formula	space group	system	method	result
SrBa<sub>2</sub>SeO<sub>6</sub>	Fm-3m	Br<sub>O</sub> defect, substitution level 1/24	r²SCAN	length of lattice vector a 8.549 angstrom; average distance from the impurity site to its closest neighbour 2.622 angstrom; change in average atomic volume 6.146 %
Ge<sub>9</sub>C	R3m	Ga<sub>Ge</sub> defect (site 8 of 9), substitution level 1/36	r²SCAN	length of lattice vector a 3.874 angstrom; lattice constant c 47.74 angstrom; average distance from the impurity site to its closest neighbour 1.989 angstrom; change in average atomic volume -0.110 %